First-principles data

Within PBEsol, O-deficient, K-doped monoclinic ZrO2 (P21/c), 6.25% of cation sites holding K and 4.69% of O sites empty for charge neutrality (σ = 0, single SQS configuration, Zr30K2O61) is found to have a mean static permittivity (at fixed strain) of 20.2, a lowest principal static permittivity (at fixed strain) of 16.8, a middle principal static permittivity (at fixed strain) of 21.6 and a highest principal static permittivity (at fixed strain) of 22.2.
polar orthorhombic ZrO2 (space group 29) with a cation-site Si fraction of 6.25% ((111) film, biaxial strain ε = 0%, one quasi-random cation arrangement in a Zr30Si2O64 cell) was studied in LDA (remark: not checked against measurements), where its mean static permittivity (at fixed strain) equals 26.1, its static permittivity normal to the film (at fixed strain) equals 27.0, its mean optical permittivity equals 5.36, its static permittivity along the long axis a (at fixed strain) equals 19.6, its static permittivity along b (at fixed strain) equals 28.1 and its static permittivity along the polar axis c (at fixed strain) equals 30.6.
t-ZrO2 (space group P42/nmc) co-doped with 6.25% Gd and 3.12% Ce on cation sites plus 1.56% compensating V_O per O site (σ = 0, single SQS configuration, Zr29Gd2CeO63) was studied in r²SCAN (remark: the same calculation in r2SCAN+rVV10 missed its lab check), where its mean static permittivity (at fixed strain) equals 45.0, its lowest principal static permittivity (at fixed strain) equals 22.5, its middle principal static permittivity (at fixed strain) equals 54.0 and its highest principal static permittivity (at fixed strain) equals 58.6.
tin-doped tetragonal-phase HfO2 (P42/nmc), doping level 6.25% of cation sites (σ = 0, single SQS configuration, Hf30Sn2O64) was studied in PBEsol (remark: the same calculation in r2SCAN+rVV10 missed its lab check; linear only in small fields; functionals disagree widely), where its mean static permittivity (at fixed strain) equals 89.6, its lowest principal static permittivity (at fixed strain) equals 18.9, its middle principal static permittivity (at fixed strain) equals 75.8 and its highest principal static permittivity (at fixed strain) equals 174.3.
Pca2_1 ZrO2:(La,Y) with 6.25% La and 6.25% Y on the cation sublattice and 3.12% charge-compensating V_O on the O sublattice (σ = 0, single SQS configuration, Zr28La2Y2O62) was studied in r2SCAN+rVV10 (remark: the polar phase is strongly distorted; linear only in small fields), where its mean static permittivity (at fixed strain) equals 31.0, its static permittivity along the long axis a (at fixed strain) equals 22.6, its static permittivity along b (at fixed strain) equals 27.9 and its static permittivity along the polar axis c (at fixed strain) equals 42.6.
tetragonal (P42/nmc) Hf0.5Zr0.5O2 with Sc on 6.25% of the cation sites and compensating vacancies on 1.56% of the O sites (clamped to the polar phase's (001) plane at -2% biaxial strain, in its own lowest orientation, one quasi-random Hf15Zr15Sc2O63 cell) was studied in r²SCAN (remark: the same calculation in r2SCAN+rVV10 missed its lab check), where its mean static permittivity (at fixed strain) equals 45.4, its static permittivity normal to the film (at fixed strain, with its fourfold axis in the film's plane) equals 63.5, its lowest principal static permittivity (at fixed strain) equals 18.8, its middle principal static permittivity (at fixed strain) equals 52.7 and its highest principal static permittivity (at fixed strain) equals 64.7.
monoclinic (P21/c) Hf0.5Zr0.5O2 with Ba on 3.12% of the cation sites and compensating vacancies on 1.56% of the O sites (stress-free, one quasi-random Zr16Hf15BaO63 cell) was studied in HSE06, where its mean static permittivity (at fixed strain) equals 18.6, its lowest principal static permittivity (at fixed strain) equals 15.8, its middle principal static permittivity (at fixed strain) equals 19.6 and its highest principal static permittivity (at fixed strain) equals 20.4.
Within LDA, orthorhombic Pca2₁ HfO2 ((101) film, biaxial in-plane strain of +3%) (remark: not checked against measurements) is found to have a mean static permittivity (at fixed strain) of 25.0, a static permittivity normal to the film (at fixed strain) of 21.4, a mean optical permittivity of 5.15, a static permittivity along the long axis a (at fixed strain) of 20.4, a static permittivity along b (at fixed strain) of 29.1 and a static permittivity along the polar axis c (at fixed strain) of 25.3.
titanium-doped tetragonal-phase ZrO2 (P42/nmc), doping level 12.5% of cation sites (polar-phase (111) in-plane lattice, ε_∥ = 0%, this phase in its lowest-energy epitaxial orientation, single quasirandom Zr28Ti4O64 supercell) was studied in r²SCAN (remark: the same calculation in r2SCAN+rVV10 missed its lab check; the tetragonal cell is distorted, and is tetragonal only on average), where its mean static permittivity (at fixed strain) equals 54.8, its static permittivity normal to the film (at fixed strain, with its fourfold axis at about 55° to the film's normal) equals 57.8, its lowest principal static permittivity (at fixed strain) equals 19.1, its middle principal static permittivity (at fixed strain) equals 66.3 and its highest principal static permittivity (at fixed strain) equals 79.0.
Within PBEsol, Ba-substituted perovskite SrTiO3 (4 Ba on Sr sites per 8 formula units) (one quasi-random cell, (001) film at -3% biaxial strain, space group P42mc, pseudocubic axes a ≤ b, single domain at 0 K and fixed strain) (remark: the same calculation in r2SCAN+rVV10 missed its lab check; for one orientation of the dopants; the cell is polar, so this may be a frozen ferroelectric's response; omits the quantum motion that keeps real SrTiO3 non-polar) is found to have a mean static permittivity of 49.1, a static permittivity normal to the film of 23.0, a static permittivity along a of 62.1, a static permittivity along b of 62.1 and a static permittivity along c of 23.0.
rutile TiO2 with 2 La_Ti and 1 V_O per 8-f.u. cell (most stable configuration found, fully relaxed cell, P1 symmetry, parent rutile axes a ≤ b, monodomain response at 0 K and fixed strain) was studied in r2SCAN+rVV10 with PBEsol's Born charges and ε∞ (remark: this method missed its lab check; the rutile cell is probably only metastable; the rutile cell is partly reconstructed; undoped rutile TiO2 comes out much too soft), where its mean static permittivity equals 23.8, its static permittivity along a equals 22.7, its static permittivity along b equals 23.4 and its static permittivity along c equals 25.2.
Within LDA, P21/c monoclinic ZrO2 with 6.25% Al and 6.25% Sc cation-site substitution and 3.12% compensating O-site vacancies (σ = 0, single SQS configuration, Zr28Al2Sc2O62) is found to have a mean static permittivity (at fixed strain) of 19.2, a lowest principal static permittivity (at fixed strain) of 16.3, a middle principal static permittivity (at fixed strain) of 19.8 and a highest principal static permittivity (at fixed strain) of 21.6.
monoclinic (P21/c) ZrO2 with Cd on 9.38% of the cation sites and compensating vacancies on 4.69% of the O sites (stress-free, one quasi-random Zr29Cd3O61 cell) was studied in r²SCAN, where its mean static permittivity (at fixed strain) equals 20.4, its lowest principal static permittivity (at fixed strain) equals 17.9, its middle principal static permittivity (at fixed strain) equals 21.0 and its highest principal static permittivity (at fixed strain) equals 22.4.
O-deficient, Sb-doped monoclinic HfO2 (P21/c), 18.8% of cation sites holding Sb and 4.69% of O sites empty for charge neutrality (σ = 0, single SQS configuration, Hf26Sb6O61) was studied in r²SCAN, where its mean static permittivity (at fixed strain) equals 21.1, its lowest principal static permittivity (at fixed strain) equals 17.9, its middle principal static permittivity (at fixed strain) equals 21.1 and its highest principal static permittivity (at fixed strain) equals 24.3.
Within PBEsol, perovskite SrTiO3 with 1 Bi for Sr and 1 Li for Sr in 8 formula units (lowest arrangement found, stress-free, space group P4mm, pseudocubic axes a ≤ b ≤ c, single domain at 0 K and fixed strain) (remark: the same calculation in r2SCAN+rVV10 missed its lab check; the cell is polar, so this may be a frozen ferroelectric's response; omits the quantum motion that keeps real SrTiO3 non-polar) is found to have a mean static permittivity of 78.7, a static permittivity along a of 104, a static permittivity along b of 104 and a static permittivity along c of 28.6.
polar orthorhombic (Pca21) Hf0.5Zr0.5O2 with Gd on 12.5% of the cation sites, Ce on 6.25% of the cation sites and compensating vacancies on 3.12% of the O sites (stress-free, one quasi-random Hf13Zr13Gd4Ce2O62 cell) was studied in HSE06 (remark: the polar phase is strongly distorted; a more distorted form of the stress-free polar phase is lower; linear only in small fields), where its mean static permittivity (at fixed strain) equals 32.4, its static permittivity along the long axis a (at fixed strain) equals 23.3, its static permittivity along b (at fixed strain) equals 30.1 and its static permittivity along the polar axis c (at fixed strain) equals 43.6.
Within LDA, rutile-phase TiO2 containing 2 In and 2 Sb in place of Ti atoms per 8 formula units (lowest arrangement found, stress-free, space group Cmmm, the ideal rutile cell's axes a ≤ b, single domain at 0 K and fixed strain) (remark: the same calculation in r2SCAN+rVV10 missed its lab check; a very soft mode makes the permittivity uncertain along one axis; functionals disagree over twofold along one direction; functionals disagree on whether it's polar; undoped rutile TiO2 comes out much too soft) is found to have a mean static permittivity of 820, a static permittivity along a of 23.3, a static permittivity along b of 23.3 and a static permittivity along c of 2410.
Within LDA, polar orthorhombic HfO2 (space group 29) with a cation-site Ti fraction of 3.12% (σ = 0, single SQS configuration, Hf31TiO64) is found to have a mean static permittivity (at fixed strain) of 22.0, a static permittivity along the long axis a (at fixed strain) of 19.8, a static permittivity along b (at fixed strain) of 24.5 and a static permittivity along the polar axis c (at fixed strain) of 21.6.
Within LDA, monoclinic (P21/c) HfO2 with Mg on 3.12% of the cation sites and compensating vacancies on 1.56% of the O sites (stress-free, one quasi-random Hf31MgO63 cell) is found to have a mean static permittivity (at fixed strain) of 17.1, a lowest principal static permittivity (at fixed strain) of 14.1, a middle principal static permittivity (at fixed strain) of 17.8 and a highest principal static permittivity (at fixed strain) of 19.4.
Within HSE06, Gd/F co-substituted polar orthorhombic ZrO2, Gd at 6.25% of the cation sublattice and F at 3.12% of the anion sublattice (σ = 0, single SQS configuration, Zr30Gd2O62F2) is found to have a mean static permittivity (at fixed strain) of 24.6, a static permittivity along the long axis a (at fixed strain) of 20.5, a static permittivity along b (at fixed strain) of 26.3 and a static permittivity along the polar axis c (at fixed strain) of 26.9.
Within r2SCAN+rVV10, yttrium-doped tetragonal HfO2 (space group P42/nmc) with Y on 18.8% of its cation sites and compensating vacancies on 4.69% of its O sites (σ = 0, single SQS configuration, Hf26Y6O61) (remark: this method missed its lab check; the tetragonal cell is distorted, and is tetragonal only on average; linear only in small fields; nearer to cubic than to tetragonal) is found to have a mean static permittivity (at fixed strain) of 29.0, a lowest principal static permittivity (at fixed strain) of 24.9, a middle principal static permittivity (at fixed strain) of 26.2 and a highest principal static permittivity (at fixed strain) of 35.8.
Within r²SCAN, strontium-doped tetragonal Hf0.5Zr0.5O2 (space group P42/nmc) with Sr on 3.12% of its cation sites and compensating vacancies on 1.56% of its O sites (σ = 0, single SQS configuration, Zr16Hf15SrO63) (remark: the same calculation in r2SCAN+rVV10 missed its lab check; the tetragonal cell is distorted, and is tetragonal only on average; functionals disagree widely) is found to have a mean static permittivity (at fixed strain) of 32.7, a lowest principal static permittivity (at fixed strain) of 21.4, a middle principal static permittivity (at fixed strain) of 37.0 and a highest principal static permittivity (at fixed strain) of 39.7.
Within r2SCAN+rVV10, polar orthorhombic HfO2 (space group 29) with a cation-site Ti fraction of 18.8% (σ = 0, single SQS configuration, Hf26Ti6O64) is found to have a mean static permittivity (at fixed strain) of 27.3, a static permittivity along the long axis a (at fixed strain) of 23.1, a static permittivity along b (at fixed strain) of 30.4 and a static permittivity along the polar axis c (at fixed strain) of 28.4.
Al/F co-substituted polar orthorhombic ZrO2, Al at 6.25% of the cation sublattice and F at 3.12% of the anion sublattice (σ = 0, single SQS configuration, Zr30Al2O62F2) was studied in r²SCAN, where its mean static permittivity (at fixed strain) equals 26.1, its static permittivity along the long axis a (at fixed strain) equals 20.8, its static permittivity along b (at fixed strain) equals 28.0 and its static permittivity along the polar axis c (at fixed strain) equals 29.5.
Within PBEsol, Pca2_1 ZrO2:(Ga,Sc) with 3.12% Ga and 3.12% Sc on the cation sublattice and 1.56% charge-compensating V_O on the O sublattice (σ = 0, single SQS configuration, Zr30GaScO63) is found to have a mean static permittivity (at fixed strain) of 26.9, a static permittivity along the long axis a (at fixed strain) of 22.8, a static permittivity along b (at fixed strain) of 28.1 and a static permittivity along the polar axis c (at fixed strain) of 29.9.
anatase TiO2 co-doped with 1 La and 1 V on Ti sites per 8 formula units (clamped single-domain crystal at 0 K, lowest-energy atomic arrangement found, optimized at zero stress, space group Cm, referred to ideal anatase axes a ≤ b) was studied in LDA (remark: the same calculation in r2SCAN+rVV10 missed its lab check; functionals disagree over twofold along one direction; functionals give different space groups; the cell is polar, so this may be a frozen ferroelectric's response), where its mean static permittivity equals 43.7, its static permittivity along a equals 42.6, its static permittivity along b equals 66.4 and its static permittivity along c equals 22.2.
Within LDA, yttrium-doped tetragonal ZrO2 (space group P42/nmc) with Y on 6.25% of its cation sites and compensating vacancies on 1.56% of its O sites (polar-phase (111) in-plane lattice, ε_∥ = -3%, this phase in its lowest-energy epitaxial orientation, single quasirandom Zr30Y2O63 supercell) (remark: the same calculation in r2SCAN+rVV10 missed its lab check) is found to have a mean static permittivity (at fixed strain) of 30.8, a static permittivity normal to the film (at fixed strain, with its fourfold axis at about 55° to the film's normal) of 36.5, a lowest principal static permittivity (at fixed strain) of 21.9, a middle principal static permittivity (at fixed strain) of 29.7 and a highest principal static permittivity (at fixed strain) of 40.9.
Within LDA, polar orthorhombic HfO2 (space group 29) with a cation-site Ce fraction of 12.5% ((111) film, biaxial strain ε = 0%, one quasi-random cation arrangement in a Hf28Ce4O64 cell) (remark: not checked against measurements) is found to have a mean static permittivity (at fixed strain) of 23.9, a static permittivity normal to the film (at fixed strain) of 23.7, a mean optical permittivity of 5.52, a static permittivity along the long axis a (at fixed strain) of 21.1, a static permittivity along b (at fixed strain) of 25.7 and a static permittivity along the polar axis c (at fixed strain) of 24.8.
polar orthorhombic ZrO2 (space group 29) with a cation-site Ti fraction of 6.25% ((001) film, biaxial strain ε = -3%, one quasi-random cation arrangement in a Zr30Ti2O64 cell) was studied in r2SCAN+rVV10 (remark: not checked against measurements), where its mean static permittivity (at fixed strain) equals 24.4, its static permittivity normal to the film (at fixed strain) equals 27.4, its mean optical permittivity equals 5.20, its static permittivity along the long axis a (at fixed strain) equals 20.9, its static permittivity along b (at fixed strain) equals 24.8 and its static permittivity along the polar axis c (at fixed strain) equals 27.4.
O-deficient, La-doped monoclinic Hf0.5Zr0.5O2 (P21/c), 18.8% of cation sites holding La and 4.69% of O sites empty for charge neutrality (σ = 0, single SQS configuration, Hf13Zr13La6O61) was studied in r2SCAN+rVV10, where its mean static permittivity (at fixed strain) equals 20.6, its lowest principal static permittivity (at fixed strain) equals 17.7, its middle principal static permittivity (at fixed strain) equals 20.6 and its highest principal static permittivity (at fixed strain) equals 23.6.
polar orthorhombic (Pca21) HfO2 with Al on 12.5% of the cation sites and Ta on 12.5% of the cation sites (stress-free, one quasi-random Hf24Al4Ta4O64 cell) was studied in PBEsol (remark: the cell is held, and may deform if free), where its mean static permittivity (at fixed strain) equals 25.1, its static permittivity along the long axis a (at fixed strain) equals 19.5, its static permittivity along b (at fixed strain) equals 27.9 and its static permittivity along the polar axis c (at fixed strain) equals 27.9.
Within r2SCAN+rVV10 with PBEsol's Born charges and ε∞, rutile TiO2 with 2 Sc_Ti and 1 V_O per 8-f.u. cell (lowest-energy configuration found, (001) film under -2% biaxial strain, space group Imm2, ideal rutile axes with a ≤ b, single domain, 0 K, constant strain) (remark: this method missed its lab check; undoped rutile TiO2 comes out much too soft) is found to have a mean static permittivity of 37.1, a static permittivity normal to the film of 41.9, a static permittivity along a of 34.6, a static permittivity along b of 34.7 and a static permittivity along c of 41.9.